Within r2SCAN+rVV10, YAuSnTe3 (space group Cmcm) is found to have an intraband plasma frequency of 0.26 eV, a √⟨v_F²⟩ of 2.22 ×10⁵ m/s, a minimum plasma frequency of 0.23 eV and an ω$_{p}$,max of 0.31 eV.
Within r2SCAN+rVV10, Tl3PuSb2S6 (space group P-1) is found to have an absolute value of the spin moment μ$_{S}$ at the Pu site (SOC included) of 4.53 μ_B.